Computed values

NaFeO2 (Fdd2), (100) surface
functional: DFT-r2SCAN
surface formation energy: 0.79 J/m²

Na2Co(CO3)2 (R-3)
functional: r²SCAN+U
density ρ: 3.26 g cm⁻³
energy relative to competing phases: 3 meV/atom

La2AlSe5 (Pm, no. 6), spin-restricted
functional: r²SCAN+rVV10
V/N: 26.1 Å3/atom

MgReN3 (C2/c, no. 15)
functional: the RPA on the volume (on r²SCAN's orbitals)
RPA atomic volume: 13.27 Å3/atom

NiAl2SiO6 (R3, no. 146)
functional: DFT-HSE06
heat of formation: -2.65 eV per atom

Ba2Sr3(BO3)3Cl (Pnma, no. 62)
functional: DFT-r2SCAN
r2SCAN high-frequency relative permittivity: 3.04

NiP2Se7 (C2/c, no. 15)
functional: r²SCAN+rVV10
heat of formation: -0.04 eV per atom

Mn2ZnAl3 (Pmma, no. 51)
functional: DFT-r2SCAN
calculated E_gap: 0.00 eV